DFT results

We ran r²SCAN+rVV10 on RhMn2S6 in C2/m and found that its d_NN(Mn–S) is 2.31 Å and its d_NN(Rh–S) is 2.36 Å.

We ran HSE06 on Sb replacing Ge (Sb_Ge) in diopside-type MgCaGe2O6 and found that its (0/1+) charge transition level above the VBM is 3.58 eV, its (0/1+) charge transition level below the CBM is 1.59 eV, its (1-/0) charge transition level above the VBM is 3.83 eV and its (1-/0) charge transition level below the CBM is 1.34 eV.

When the neutral Cu vacancy (V_Cu) in InCu2Zr2 in P4_2/mnm (Cu-rich conditions) is calculated with r2SCAN, the formation energy is 1.28 eV.

When Eu replacing Hf (Eu_Hf) in HfO2 in P4_2/nmc is calculated with r²SCAN with HSE06 band edges (remark: further charges may be stable), the number of singly occupied orbitals in the +3 charge state is 2, the number of singly occupied orbitals in the 0 charge state is 5, the number of singly occupied orbitals in the -1 charge state is 6, the number of singly occupied orbitals in the -2 charge state is 7 and the number of singly occupied orbitals in the -3 charge state is 8.